When the reaction HfCl4 → HfCl3* + Cl* at a full inhibitor layer of pentanenitrile (bound by BuCN → C5H8N* + ½ H2; 2.5 per nm²), less one molecule per cell, on bare Ru(0001) (1.57 nm² cell) is calculated with r²SCAN+rVV10 (remark: other bonds change too), the transition-state Hf–Cl distance (reacting atoms) is 2.93 angstrom and the transition-state Cl–Ru distance (reacting atoms) is 2.85 angstrom. We ran r²SCAN+rVV10 on the reaction HfCl4 → HfCl3* + Cl* at a full inhibitor layer of acetylacetone (enol) (bound by Hacac → C5H7O2* + ½ H2; 2.7 per nm²), less one molecule per cell, on W(110) (clean surface) (1.48 nm² supercell) and found that its transition-state Hf–Cl distance (reacting atoms) is 2.99 angstrom, its transition-state Hf–W distance (reacting atoms) is 2.97 angstrom and its transition-state Cl–W distance (reacting atoms) is 2.51 angstrom.